Calculated properties

[PBEsol on HSE06 geometries] α-aluminum(III) oxide (No. 167), aluminum vacancy, charge 0, spin 3/2, about C3 symmetry, nucleus: Al with 6 O at 1.86 to 1.97 Å, 3.0 Å from the atom with the most spin, mean of 3 alike (remark: the ground state is unsure; the isotropic part lacks core polarization): ²⁷Al Fermi contact coupling A_iso = -1.32 MHz, ²⁷Al dipolar hyperfine coupling b (A∥ = a_iso + 2b) = 0.23 MHz